DFT results

r2SCAN gives a CaGa₂H₂(0001) slab (P3̄m1) a work function φ of 1.76 eV.